Task: estimate the LAK result for MnTe2 in Pa-3 (+3% biaxial strain in the (110) plane, other dimensions held).
Answer: magnetic moment per atom 1.25 Bohr magnetons per atom

Task: estimate the GGA-PBEsol result for CoFe2Pt in Cmmm, orthorhombic.
Answer: magnetic moment per atom 1.81 Bohr magnetons per atom

Q: What does GGA-PBE give for O4TiV in Cmmm, orthorhombic?
A: The magnetic moment per atom is 0.17 Bohr magnetons per atom.

Task: estimate the GGA-PBEsol result for B2Fe3Ni in Cmcm, orthorhombic.
Answer: magnetic moment per atom 0.90 Bohr magnetons per atom